Simulation summary

crystal & symmetry & theory & volume [Å^3/atom] \\
\hline
Tl2HgMnBr6 & P-1 & r2SCAN+U+rVV10 & 30.6 \\